Computed values

We ran r2SCAN+U on Cu4Mo5O17 in P-1 and found that its ε(0) is 14.6.
When Ca2YbO3 in P-3m1 is calculated with r2SCAN, the net magnetic moment μ is 0.00 Bohr magnetons per atom.
When Ag2ZnSiSe3S in Cm is calculated with strained cells' stresses (r2SCAN), the AMSET input longitudinal modulus is 84 GPa.
When WC-type ZrSe is calculated with r2SCAN, the ΔEf is -1.55 eV per atom.
We ran linear response in r2SCAN on ScMgMo in P4/nmm and found that its electron-phonon coupling constant λ is 0.33.
We ran r2SCAN on the (101) surface of Mo3MnB4 in Pm and found that its surface energy per unit area is 2.96 J m⁻².
We ran HSE06+D3 on SrBiO2Br in Cmcm and found that its ΔEf is -2.07 eV per atom.
We ran r2SCAN on Tl2PbZrS4 in C2/c and found that its high-frequency dielectric constant ε∞ (r2SCAN) is 9.11.
When ZnInAsSe in Pmn21 (temperature: 900, bands: hse06, carriers: electrons, doping: 19) is calculated with AMSET without the carriers' screening of phonons (r2SCAN's bands fitted to HSE06's, with spin-orbit coupling), the fraction of electron scattering due to polar phonons in the pure crystal at 900 K is 94 %, the electron POP scattering rate at 900 K (undoped crystal) is 60.1 per ps and the thermoelectric power from AMSET for 10¹⁹ electrons/cm³ at 900 K is -149 uV/K.
When KCuScTe3 in Cmcm is calculated with r2SCAN, the phonon MFP at 50% of cumulative κL at room temperature from the Boltzmann transport equation with r2SCAN is 8.1 nm and the proportion of heat-carrying phonon scattering due to four-phonon interactions in an r2SCAN BTE calculation at room temperature is 15.9 %.
When In2SiSe in I-42d is calculated with r2SCANh, the ΔEf is -0.29 eV per atom.
When NaMg3(HAsO4)2(AsO4) in C2/c is calculated with r2SCANh, the computed direct gap Eg^dir is 5.58 eV, the volumetric mass density is 3.75 g cm⁻³ and the decomposition energy (negative if stable) is -17 meV per atom.
We ran r2SCAN on a (111)-oriented surface of La12Ni6Zn in Im-3 (ISPIN = 1) and found that its E_vac − EF is 2.88 eV.
We ran r2SCAN on Sr3IrN3 in P63/m and found that its volumetric mass density is 6.08 g cm⁻³, its decomposition energy (negative if stable) is 40 meV per atom, its cohesive energy Ec is 4.50 eV per atom and its DOS(EF) is 0.47 per eV per atom.
We ran r2SCANh on Ba3Sc2WO9 in P-3m1 and found that its high-frequency dielectric constant ε∞ is 4.34, its minimum optical phonon frequency at q = 0 is 98 cm⁻¹ and its maximum phonon frequency ω_max at Γ (with NAC) is 832 cm⁻¹.
We ran phonons alone in r2SCAN, at 300 K on Pd5Al6 in Immm and found that its r2SCAN electron mean free path at room temperature is 11.8 nm.
When Ti2Si2O7 in C2/m is calculated with r2SCAN, the ΔEf is -3.05 eV per atom.
We ran r2SCAN+rVV10 on a (110)-oriented surface of YNb2O6 in C2/m and found that its surface energy per unit area is 0.96 J m⁻².
When DyFeO3 in Pnma is calculated with HSE06, on the structure from r2SCAN+U, the high-frequency dielectric constant ε∞ is 4.98.
We ran r2SCAN on CaNiBN in P4/nmm and found that its net magnetic moment μ is 0.00 Bohr magnetons per atom.
When a (10-14)-oriented surface of Sc2SeS in R-3m is calculated with r2SCAN, the surface energy per unit area is 0.60 J m⁻².
When Nb8Fe in Fmmm is calculated with r2SCAN+rVV10, the volume is 17.1 Å³ per atom.
We ran r2SCAN on LiAgO in I4/mmm and found that its largest principal value of the r2SCAN BTE lattice thermal conductivity tensor at room temperature is 7.27 W/mK.
We ran HSE06 on LaYV2O8 in I-4m2 and found that its lattice contribution to the a-axis thermal conductivity at room temperature (HSE06 + BTE) is 4.82 W/mK, its lattice thermal conductivity along the b axis at room temperature from the Boltzmann transport equation with HSE06 is 4.82 W/mK, its κL along c at room temperature (HSE06, phonon BTE) is 6.78 W/mK, its phonon MFP at 50% of cumulative κL at room temperature from the HSE06 Boltzmann transport equation is 22.6 nm, its direction-averaged LTC in the isotopically pure limit at room temperature (phonon BTE at the HSE06 level) is 5.48 W/mK and its four-phonon scattering fraction for heat-carrying phonons at room temperature (BTE, HSE06) is 8.1 %.